HSE06 gives La3BSe6 (Cmc21) a calculated E_gap of 2.26 eV.
r2SCAN predicts that HfFe2SiC (#63) has a calculated E_gap of 0.00 eV.
HSE06 gives C4H5O4NS (#2) a calculated E_gap of 4.80 eV.
HSE06 predicts that Pu3As2N2 (#12) has a calculated E_gap of 0.00 eV.
HSE06 gives CdSe (I4/m) a calculated E_gap of 1.69 eV. Experimentally, CdSe (phase not stated) has a band gap of 1.7 eV (n-type electrode).
HSE06 gives Ca2AsI (#166) a calculated E_gap of 2.18 eV.
HSE06 predicts that Fr4ICl3 (#65) has a calculated E_gap of 4.77 eV.
HSE06 predicts that Ag4CdSi2S7 (#9) has a calculated E_gap of 2.38 eV.
r2SCAN predicts that Li2PbIrCl8 (#10) has a calculated E_gap of 0.00 eV.
r2SCAN+U gives CuMn(PO4)2 (#1) a calculated E_gap of 0.00 eV.
HSE06 predicts that Ce4AsS3 (#139) has a calculated E_gap of 0.00 eV.
r2SCAN gives Ba2BiV2O7(PO4) (#14) a calculated E_gap of 3.49 eV.
GW (G₀W₀@r2SCAN) predicts that IrSbS (#29) has a calculated E_gap of 1.64 eV.
HSE06 predicts that ScTe4 (#124) has a calculated E_gap of 0.00 eV.
HSE06 predicts that AgPuO3 (Pnma) has a calculated E_gap of 1.87 eV.
r2SCAN+rVV10 predicts that Ba5Ge2Te2 (#64) has a calculated E_gap of 0.53 eV.